Simulation summary

Task: estimate the PET-MAD-S 1.6 (machine-learned potential) result for TaCu (Pmmn) (remark: doubtful: it relaxed to a cell whose proportions differ from the given one's by over 8%).
Answer: bulk modulus K 166 GPa

Q: What does optPBE-vdW give for Fr<sub>2</sub>MoAgBr<sub>6</sub> (Fm-3m)?
A: The V/N is 33.9 A^3/atom.

Task: estimate the DFT-PBEsol result for Ti2Si3C5 (I-4m2).
Answer: Hill shear modulus 83.93 GPa, Young's modulus E in the Hill approximation 220.6 GPa, elastic modulus C<sub>11</sub> 392.5 GPa, elastic modulus C<sub>12</sub> 51.93 GPa and elastic modulus C<sub>13</sub> 142.1 GPa

Task: estimate the DFT-PBEsol result for AuPAs (P3m1).
Answer: lowest zone-centre optic mode frequency (negative when imaginary) 127.7 1/cm

Q: What does hybrid DFT (HSE06) give for BiSbV<sub>2</sub>O<sub>8</sub> (P2) (+4.5% equibiaxial strain in (100))?
A: The calculated E<sub>g</sub>^dir is 3.633 eV.

Task: estimate the optB88-vdW result for Cd5S2Se3 (R-3m) (remark: doubtful: it includes the strain energy of another functional's geometry).
Answer: heat of formation -0.56 eV per atom

Task: estimate the hybrid DFT (HSE06) result for Sc2S2Te (Immm) (+1.5% biaxial strain in the (100) plane).
Answer: calculated E<sub>g</sub>^dir 2.180 eV

Q: What does r²SCAN+D3(BJ) give for TeO2 (Pmc21)?
A: The heat of formation is -1.06 eV per atom.
Experimentally, TeO2 (P41212) has a formation enthalpy of -77.1 kcal/mol (298 K).

Q: What does DD-r²SCANH give for CsRb2InBr4 (P2/m) (+1.2% uniaxial strain along [010])?
A: The calculated VBM–CBM gap is 5.39 eV.

Q: What does PET-OMat-S (machine-learned potential) give for RhPtCu<sub>2</sub>Te<sub>8</sub> (C2/m)?
A: The heat of formation is -0.23 eV per atom.

Task: estimate the PET-OMAD-S (machine-learned potential) result for Pt<sub>2</sub>SeS (Fmmm) (ε = -2.25% along [100], all other strain components zero) (remark: without LO-TO splitting).
Answer: highest phonon wavenumber at q = 0 (without LO–TO splitting) 408 1/cm

Task: estimate the DFT-PBEsol result for AlSn<sub>3</sub>Cu<sub>2</sub> (Fmm2) (-2.4% uniaxial strain parallel to [010]).
Answer: mean density of states in a window of roughly ±0.2 eV centred on E<sub>F</sub> 0.357 states/eV per atom, total energy per atom referenced to zero strain 3.276 meV per atom and σ (uniaxial, tension positive) -2.296 GPa

Task: estimate the AM05 result for CeNiGe<sub>3</sub> (Fmm2).
Answer: mean density of states in a window of roughly ±0.4 eV centred on E<sub>F</sub> 1.998 states/eV per atom, spin polarization P close to the Fermi level 45.38 % and largest single-site spin moment (m<sub>max</sub>) 0.563 Bohr magnetons

Task: estimate the DFT-PBEsol result for Mg<sub>5</sub>Zr<sub>3</sub> (I4/mmm).
Answer: calculated VBM–CBM gap 0.00 eV

Task: estimate the DFT (r2SCAN) result for Ga<sub>3</sub>AlP<sub>4</sub> (Amm2) (remark: without LO-TO splitting).
Answer: highest phonon wavenumber at q = 0 (without LO–TO splitting) 442 1/cm

Q: What does DFT-PBEsol give for La<sub>2</sub>NCl (R-3m) (at the lattice parameters of La<sub>2</sub>CCl)?
A: The ρ(300 K) is 38.9 μΩ-cm.

Q: What does rVV10 give for Tl<sub>2</sub>Ga<sub>2</sub>Se<sub>3</sub>Te (R3m) (under biaxial strain of +2.4% in the (0001) plane, other dimensions fixed)?
A: The lowest zone-centre optic mode frequency (negative when imaginary) is 15.02 1/cm.

Task: estimate the r²SCAN+D3(BJ) result for Rb<sub>2</sub>NaRhI<sub>6</sub> (P-3m1).
Answer: V/N 40.0 A^3/atom

Q: What does hybrid DFT (HSE06) give for Mo6SnPt (Pm-3) (remark: doubtful: it includes the strain energy of another functional's geometry)?
A: The mixing energy relative to Mo<sub>3</sub>Sn and Mo<sub>3</sub>Pt in the Pm-3n structure is -17.58 meV per atom.

Q: What does HISS give for VMnAl (I4mm)?
A: The elastic modulus C<sub>13</sub> is 112.8 GPa, the elastic modulus C<sub>33</sub> is 306.2 GPa, the elastic modulus C<sub>44</sub> is 153.8 GPa, the Voigt-Reuss-Hill Poisson ratio ν<sub>VRH</sub> is 0.213, the v<sub>L</sub> (polycrystal) is 8.068 km/s and the polycrystalline transverse sound velocity is 4.872 km/s.

Q: What does BLYP give for HgTl<sub>2</sub>SnI<sub>4</sub> (C2/m) (remark: doubtful: it relaxed to a cell whose proportions differ from the given one's by over 8%)?
A: The hole conductivity effective mass (directional harmonic mean) is 1.347 m₀.

Task: estimate the hybrid DFT (HSE06) result for Cu (+1.8% shear deformation between [001] and [110]).
Answer: mean density of states in a window of roughly ±0.2 eV centred on E<sub>F</sub> 0.229 states/eV per atom, average Fermi velocity 14.39 10⁵ m/s, total energy per atom referenced to zero strain 0.109 meV per atom and τ<sub>shear</sub> 0.501 GPa

Task: estimate the hybrid DFT (HSE06) result for Sr<sub>2</sub>Hf<sub>3</sub>S<sub>8</sub> (C2/m) (at 2 gigapascals).
Answer: calculated VBM–CBM gap 2.55 eV

Task: estimate the hybrid DFT (HSE06) result for RbPbH<sub>2</sub> (C2).
Answer: calculated E<sub>g</sub>^dir 2.159 eV and hole conductivity effective mass (directional harmonic mean) 1.230 m₀